{"formula": "MoTa", "sg": "#129", "xc": "r²SCAN", "computed band gap with spin-orbit coupling [eV]": 0.00}
{"formula": "AuV4SiC2", "sg": "#187", "xc": "r²SCAN", "computed band gap with spin-orbit coupling [eV]": 0.00}
{"formula": "Al16Pd7Hf6", "sg": "#225", "xc": "r²SCAN", "computed band gap with spin-orbit coupling [eV]": 0.00}
{"formula": "NiSc3I3", "sg": "P21/m", "xc": "HSE06", "computed band gap with spin-orbit coupling [eV]": 0.00}
{"formula": "Au8Ag2Cu", "sg": "#12", "xc": "r²SCAN", "computed band gap with spin-orbit coupling [eV]": 0.00}
{"formula": "Ga2Pt5Ni", "sg": "#55", "xc": "r²SCAN", "computed band gap with spin-orbit coupling [eV]": 0.00}
{"formula": "Sc4GeTe3", "sg": "#65", "xc": "HSE06", "computed band gap with spin-orbit coupling [eV]": 0.00}
{"formula": "PaThRb2Te4", "sg": "#10", "xc": "r²SCAN+rVV10", "computed band gap with spin-orbit coupling [eV]": 0.00}